compound; space group; functional; remark; E_form [eV/atom]
SrPt2ZnAl intermetallic; #119; r2SCAN meta-GGA; -; -0.90
rubidium potassium lithium sulfide RbKLi2S2; #99; r2SCAN meta-GGA; -; -1.42
Ti5MoCo4; P4/mmm; vdW-DF-cx; doubtful: it includes the strain energy of another functional's geometry; -0.36
Rb6Au4BrCl; #139; r²SCAN+SOC; -; -0.87
Cu2GaBO4; #82; PBEsol+D3(BJ); doubtful: it includes the strain energy of another functional's geometry; -1.34
Cd3Sc3P3SeS2; #8; PET-OMat-S (machine-learned potential); -; -0.84
barium calcium beryllium nitride BaCaBeN2; #63; r2SCAN meta-GGA; -; -0.92
LaLuCu2O2Se2; #99; r²SCAN+D3(BJ)-ATM; -; -2.17